zinc(II) oxide | vdW-DF-C09 | Voigt–Reuss–Hill shear modulus: 26.57 GPa | aggregate Young's modulus Y (VRH): 75.41 GPa | relative energy vs. the sphalerite-type polymorph: -5.44 meV per atom | Poisson's ratio (Voigt–Reuss–Hill average): 0.419 | polycrystalline longitudinal elastic wave velocity v$_{l}$: 5.765 km s⁻¹; vs expt.: shear modulus = 45 GPa (hexagonal, polycrystal, 293 K), Young's modulus = 123.5 GPa (ceramic, pore-free), Poisson's ratio = 0.356 (wurtzite, Voigt average from measured single-crystal stiffnesses), longitudinal speed of sound = 6.4 km/s (300 K)
monoclinic lithium iron(III) pyrophosphate in P2$_{1}$, no. 4, -3% strain along the [001] axis, no transverse cell relaxation | GGA-PBE (remark: not the ground state; doubtful) | electron band mass: 7.18 m0
Sc2 Se1 Te2, atomically thin sheet | GGA-PBE (remark: doubtful) | ionisation energy: 5.4 eV
wurtzite beryllium sulphide | LDA | Voigt–Reuss–Hill shear modulus: 69.64 GPa | aggregate Young's modulus Y (VRH): 170.9 GPa | elastic stiffness coefficient c$_{11}$: 204.2 GPa | elastic stiffness coefficient c$_{12}$: 62.43 GPa | elastic stiffness coefficient c$_{13}$: 42.60 GPa
tetragonal Cd1 Mo1 O6 Te1 in P$\bar{4}$2$_{1}$m, no. 113, -1% biaxial strain parallel to (001) | PBE+D3(BJ) | strain perpendicular to the (001) plane: 0.768 %
tetragonal Ba2 Bi1 O6 Ta1 in P4/mmm, no. 123 | revPBE | D(E) averaged from about 0.2 eV below to about 0.2 eV above E$_{F}$: 0.097 states/eV per atom
tetragonal La3 N3 O4 Si2 in I$\bar{4}$m2, no. 119, constrained to the La$_{3}$Ti$_{2}$N$_{3}$O$_{4}$ lattice | GGA-PBE | electron band mass: 0.33 m0
monoclinic N6 Sc5 Y1 in P2/m, no. 10 | HSEsol | calculated E$_{g}$^dir: 0.803 eV